Computed values

Crystal, Space group, Theory, Magnetic moment [μB per atom]
cubic Fe4YZn, F-43m, DFT (r2SCAN), 1.54